Simulation summary

formula  case  functional  remark  nearest-neighbour Mg–Ni spacing (minimum) [angstrom]  nearest-neighbour Mg–Al spacing (minimum) [angstrom]  normal expansion relative to the clean grain boundary [angstrom]
Mg substituting for Ni at the Σ3 (111)[1-10] symmetric tilt grain boundary in CsCl-type NiAl  3.52 solute atoms per nm²  r²SCAN  the solute changed the boundary's structure  2.59  2.62  0.24